r2SCAN ΔSCF gives a W atom (bonded to 13 W at 2.66 to 3.27 Å and 1 Zr at 3.58 Å; 1.5 Å into the electrode from the electrode's outer plane that the polarization points away from) in a stack of W(001)/o-Hf0.5Zr0.5O2/W(001) capacitor (remark: atoms' shifts narrowly missed their lab check; one small model of the interface) a core-level W 4f7/2 binding energy (from the Fermi level, calibrated to one measured line) of 31.01 eV and a core-level W 4f binding-energy shift (relative to the mean line inside the electrode) of 0.05 eV. r2SCAN ΔSCF on r2SCAN+rVV10 geometries predicts that a surface W atom (bonded to H and 10 W, and to N of the adsorbate; 0.1 Å above the adsorbate-free surface's top heavy atom) beside reacted NH2 (split into NH (on W) and H (on W)) on uncovered (110) face of tungsten (surface concentration Γ = 0.88 nm⁻²) (remark: its lab check passed, but had no case like this; other products may be lower) has a core-level W 4f7/2 binding energy (from the Fermi level, calibrated to one measured line) of 31.42 eV, a core-level W 4f7/2 binding-energy shift (relative to the substrate's own line) of 0.03 eV, an initial-state part of the W 4f7/2 shift (relative to the substrate's own line) of 0.17 eV and a final-state (screening) part of the W 4f7/2 shift (relative to the substrate's own line) of -0.14 eV.